Computed values

Q: What does LDA on r2SCAN+rVV10 geometries give for a shorted metal-ferroelectric-metal structure of Pca2_1 Hf0.5Zr0.5O2(001) with Mo(110) as top and bottom electrodes (8 cation planes thick, ordered alloy, bcc Mo strained to fit the film, abrupt single-domain model, polarization counted from cubic fluorite, polarized from bottom to top, with one added H atom between cation planes 2 and 3 from the bottom, one per 79 Å², neutral cell) (remark: not checked against measurements)?
A: The hydrogen insertion energy referenced to H2 at 0 K, uncorrected is 0.81 eV.

Task: estimate the HSE06-D3(BJ)//r2SCAN+rVV10 result for a neutral P atom on C's site in H-terminated 4H-SiC(11-20) (1.07 nm² cell) (remark: its k-points omit Γ, so the gap may be too wide).
Answer: computed Eg of the slab with P in the top atomic layer 1.55 eV, highest occupied state of the slab with P in the topmost atomic layer, with respect to vacuum -4.01 eV, lowest unoccupied state of the slab with P in the first atomic layer, relative to E_vac -2.47 eV, computed gap of the thin slab with its surface states with P in the second atomic layer 1.47 eV, E_HOMO of the slab with P in the second atomic layer, referenced to the vacuum level -3.70 eV and bottom of the unoccupied states of the slab with P in the second atomic layer, relative to the vacuum level -2.23 eV